We ran Boltzmann equation in r²SCAN on sodium digermanate (Na2Ge2O5) (space group P4/nmm) (temperature: 300) and found that its mean phonon Γ/ω (r2SCAN, 300 K) is 12.3 %.
When Cu2TaCs5P4 (space group P21/c) (temperature: 300) is calculated with Boltzmann equation in r²SCAN, the mean phonon Γ/ω (r2SCAN, 300 K) is 8.7 %.
We ran Boltzmann equation in r²SCAN on PbZnP14 (space group Pnma) and found that its mean phonon Γ/ω (r2SCAN, 300 K) is 1.1 %.
We ran Boltzmann equation in r²SCAN on BiAuAs6P8 (space group Pnma) (temperature: 300) and found that its mean phonon Γ/ω (r2SCAN, 300 K) is 4.1 %.
When CaBa8Te3O18 (space group C2/c) (temperature: 300) is calculated with Boltzmann equation in r²SCAN, the mean phonon Γ/ω (r2SCAN, 300 K) is 3.9 % and the off-diagonal share of κ_lat at 300 K with the r2SCAN meta-GGA is 54 %.